First-principles data

Task: estimate the PBEsol on r²SCAN+rVV10 geometries result for a substrate-free ZrO$_2$ film 6 cation layers thick, cut parallel to the (001) plane of the monoclinic P21/c crystal (2×1, bare, 1 Ti for Zr per cell (54 Å²), dopants in the middle layers of the film) (remark: not checked against measurements).
Answer: solution energy E$_{sol}$ referenced to rutile-phase TiO$_2$ and monoclinic ZrO$_2$ 0.256 eV per Ti and doping-induced change in vacuum-level offset (absolute value) 0.04 eV